{"formula": "CaIn2PbBr6", "sg": "R3", "case": "neutral In vacancy (site 1 of 2), 30-atom cell", "xc": "LDA", "M_tot per cell [μB]": 0.997, "maximum spin magnetic moment on a single atom [μB]": 0.365}
{"formula": "GeAs₂", "case": "neutral missing As atom (V_As) (site 4 of 4) in a sheet, 48-site supercell", "xc": "r2SCAN", "M_tot per cell [μB]": 1, "maximum spin magnetic moment on a single atom [μB]": 0.231}
{"formula": "Cd₃HgZn₃S₇", "sg": "R3m, rhombohedral", "case": "neutral missing Cd atom (V_Cd) (site 2 of 3), 42-site supercell", "xc": "LDA", "remark": "doubtful: the moment doesn't fit the electron count, so bands are partly filled on this k-mesh", "M_tot per cell [μB]": 0.999, "maximum spin magnetic moment on a single atom [μB]": 0.270}
{"formula": "Ca₂Ga₂O₅", "sg": "Ima2, orthorhombic", "case": "Cu atom occupying a Ca lattice site (Cu_Ca), sublattice concentration 1/8", "xc": "PBEsol+U+D3", "M_tot per cell [μB]": 1, "maximum spin magnetic moment on a single atom [μB]": 0.645}
{"formula": "ilmenite NiTiO₃", "sg": "R3̄, rhombohedral", "case": "Ru atom occupying a Ni lattice site (Ru_Ni), sublattice concentration 1/8", "xc": "r²SCAN+rVV10", "remark": "not the ground state", "M_tot per cell [μB]": 14, "maximum spin magnetic moment on a single atom [μB]": 1.652}
{"formula": "ordered In₀.₂₅Al₀.₇₅As₀.₃₇₅Sb₀.₆₂₅", "sg": "R3m, rhombohedral", "case": "neutral missing Sb atom (V_Sb) (site 4 of 5), 48-site supercell", "xc": "PBEsol", "remark": "doubtful", "M_tot per cell [μB]": 0.272, "maximum spin magnetic moment on a single atom [μB]": 0.018}
{"formula": "zinc-blende BeSe", "case": "Rh atom occupying a Be lattice site (Rh_Be), sublattice concentration 1/27", "xc": "PBEsol+SOC", "M_tot per cell [μB]": 2.993, "maximum spin magnetic moment on a single atom [μB]": 1.544, "maximum magnitude of the site-projected orbital moment [μB]": 0.180}
{"formula": "Na₂LiRhH₆", "sg": "P3̄m1, trigonal", "case": "Ca atom occupying a Na lattice site (Ca_Na), sublattice concentration 1/6", "xc": "AM05", "remark": "doubtful", "M_tot per cell [μB]": 0.057, "maximum spin magnetic moment on a single atom [μB]": 0.005}
{"formula": "ordered AlP₀.₁₂₅As₀.₃₇₅Sb₀.₅", "sg": "Pm, monoclinic", "case": "neutral missing Al atom (V_Al) (site 5 of 8), 32-site supercell", "xc": "r²SCAN+D4", "remark": "doubtful: the moment doesn't fit the electron count, so bands are partly filled on this k-mesh", "M_tot per cell [μB]": 1.22, "maximum spin magnetic moment on a single atom [μB]": 0.205}
{"formula": "TiCu₃O₄", "sg": "P2/m, monoclinic", "case": "neutral missing Cu atom (V_Cu) (site 1 of 3), 32-site supercell", "xc": "r2SCAN", "remark": "doubtful: the moment doesn't fit the electron count, so bands are partly filled on this k-mesh", "M_tot per cell [μB]": 3.134, "maximum spin magnetic moment on a single atom [μB]": 0.600}
{"formula": "cubic KTaO₃", "case": "Ru atom occupying a Ta lattice site (Ru_Ta), sublattice concentration 1/8", "xc": "BEEF-vdW", "M_tot per cell [μB]": 3.001, "maximum spin magnetic moment on a single atom [μB]": 1.806}
{"formula": "Chevrel phase CeMo₆Se₈", "case": "neutral Mo on the Se site (Mo_Se) (3-fold site), 30-site supercell", "xc": "PBEsol", "remark": "doubtful: the moment doesn't fit the electron count, so bands are partly filled on this k-mesh", "M_tot per cell [μB]": 1.424, "maximum spin magnetic moment on a single atom [μB]": 0.588}